Calculated properties

crystal; case; theory; remark; result
isolated neutral Rb–Lu diatomic system; lowest-energy state found, with respect to the isolated atoms; scalar-relativistic PBE0; not checked against measurements; "interaction energy (2.4 Å apart) 1.842 eV; interaction energy (2.6 Å apart) 0.979 eV; interaction energy (2.8 Å apart) 0.475 eV; interaction energy (3 Å apart) 0.190 eV; interaction energy (3.25 Å apart) 0.038 eV"
a-Al₂O₃ with an OH site density of 7.2 sites/nm²; inhibitor layer of dichlorodimethylsilane (bound by SiMe2Cl2 + H* → SiC2H6Cl* + HCl), lateral cell area 1.11 nm², 0.9 molecules per square nanometre; r2SCAN+rVV10; "one patch of a glass that a learned potential made; the slab has a lower form"; "fraction of the surface covered by the molecules' van der Waals spheres 0.26; diameter of the widest opening 8.0 Å; mean height of the molecules' top atoms above the surface 3.4 Å"
low-cristobalite SiO₂(101) carrying 4.9 single silanol (≡Si–OH) sites per nm²; etch step (*O)3SiCl + H2O(g) → (*O)2SiCl(OH) + *OH (H2O breaking the Si-O back bond), cell area 1.63 nm²; HSE06-D3(BJ)//r2SCAN+rVV10 with a CCSD(T) cluster correction; "r2SCAN+rVV10 missed its lab check on barriers; a higher saddle may lie on the way"; "activation barrier (from the adsorbed state) 1.94 eV; transition-state energy (relative to the separated reactants) 1.33 eV; reverse barrier 1.26 eV"
pre-reaction complex of the gas-phase ligand exchange MoO₂I₂ + AlH(CH₃)₂ → MoH(O)₂I + Al(CH₃)₂I; S = 0; ωB97X-D3(BJ); -; "entropy at 298 K and 1 bar relative to the separated reactants -184.3 J/(mol K); Mo-Al distance (additional bond between the two reactants) 2.84 Å; Mo-Al Mayer bond order (additional bond between the two reactants) 0.18; O-Al distance (additional bond between the two reactants) 1.94 Å; O-Al Mayer bond order (additional bond between the two reactants) 0.51; total Hirshfeld charge on the first reactant's atoms 0.09 e"
gaseous InMe2(CH2tBu); name: dimethyl(neopentyl)indium; ωB97M-V//ωB97X-D3(BJ); not checked against measurements; "vertical ionization energy 8.57 eV; adiabatic ionization energy 7.57 eV; adiabatic electron affinity 0.28 eV; anion vertical detachment energy 1.02 eV"
W native oxide, modeled as a-WO₃ with 4.1 OH/nm²; "reaction RuCp2 → C10H9Ru* + H* (by C-H scission; RuCp2 = bis(cyclopentadienyl)ruthenium), surface cell area 1.46 nm²"; r2SCAN+rVV10; "not checked against measurements; one patch of a glass that a learned potential made"; reaction energy (from the separated reactants to the adsorbed products) 0.23 eV
gaseous GaF3; name: gallium trifluoride; ωB97X-D3(BJ); -; "harmonic wavenumber (mode 1 of 6 in ascending order) 183 cm-1; harmonic wavenumber (mode 2 of 6 in ascending order) 186 cm-1; harmonic wavenumber (mode 3 of 6 in ascending order) 205 cm-1; harmonic wavenumber (mode 4 of 6 in ascending order) 673 cm-1; harmonic wavenumber (mode 5 of 6 in ascending order) 753 cm-1; harmonic wavenumber (mode 6 of 6 in ascending order) 754 cm-1"
elementary step CH₂C(O)CHCO* + O* → CHC(O)CHCO* + OH* on Ru(101̄1); -; r2SCAN+rVV10//rev-vdW-DF2; the same calculation in rev-vdW-DF2 missed its lab check; activation barrier from the separately adsorbed reactants 1.81 eV
surface reaction Ti(NH₃)Br_ads → TiBr_ads + NH₃_ads at the N/Ti-terminated (100) surface of TiN; -; r2SCAN+rVV10//rev-vdW-DF2; this method puts whole depositions too far uphill; reaction energy (each species adsorbed separately) 0.31 eV
CaTiO₃ perovskite containing 1 titanium vacancy and 2 oxygen vacancies per 8 formula units; minimum-energy configuration among those sampled, fully optimized, P1 symmetry, a ≤ b ≤ c in pseudocubic notation, monodomain, clamped-cell response at 0 K; DFT (PBEsol); "the same calculation in r2SCAN+rVV10 missed its lab check; the cell is polar, so this may be a frozen ferroelectric's response; r2SCAN+rVV10 overestimates undoped CaTiO3's permittivity"; "lowest principal static permittivity 69.5; middle principal static permittivity 82.5; highest principal static permittivity 91.0"
melt-quenched amorphous InGaZnO₄ (quench rate 270 K/ps); In atom (bonded to 6 O at 2.13 to 2.36 Å), quenched sample no. 7, free of defects; r2SCAN with semicore states; "such values missed their lab check, which had only other elements; a learned potential made the glass"; quadrupole coupling C_Q of ¹¹⁵In -211 MHz
gaseous trifluoroiodomethane (CF3I); C atom (bonded to 3 F and I), one molecule in free space; PBEsol ΔSCF on r2SCAN+rVV10 geometries; -; "core-level C 1s binding energy (from the vacuum level, calibrated to one measured line) 298.88 eV; core-level C 1s binding-energy shift (relative to C bonded to 4 H in gaseous CH4) 8.04 eV"
wurtzite AlN with C on 4.17% of the anion sites and O on 4.17% of the anion sites; stress-free, Al48C2N44O2 cell; DFT (PBEsol); the same calculation in r2SCAN+rVV10 missed its lab check; electromechanical coupling kt² 8.5 %
reaction Al(N(CH3)2)(hfac)* → Al(N(CH3)2)* + hfac* on Al-terminated θ-CuAl2(001); hfac: hexafluoroacetylacetonate; harmonic transition-state theory on r2SCAN+rVV10//rev-vdW-DF2; "the same calculation in rev-vdW-DF2 missed its lab check on barriers; the barrier may be too low, as DFT didn't follow the whole path; the barrier may be far too high, as the path may not begin at the reactant's lowest pose"; "log10 of the forward rate constant in s⁻¹ (200 °C) -0.2; log10 of the forward rate constant in s⁻¹ (300 °C) 2.1; log10 of the forward rate constant in s⁻¹ (400 °C) 3.7"
defective α-AlF₃(011̄2) surface with one AlF₃ added as an ad-unit; reaction Al(C2H5)* + F* + C2H6(g) → Al(C2H5)2* + HF(g) at the added Al atom (originally bonded to 5 F), 1.92 nm² supercell; ωB97M-V//r2SCAN+rVV10; "not checked against measurements; a state may be metastable"; reaction energy of the ligand's uptake 2.36 eV
180° domain wall on the (112̄0) plane in wurtzite InN; a-plane (armchair) inversion domain boundary, +4% basal-plane biaxial strain; HSE06 on r2SCAN+rVV10 geometries; not checked against measurements; "wall energy 181.6 mJ/m²; barrier for the whole wall to move one step 131.7 mJ/m²"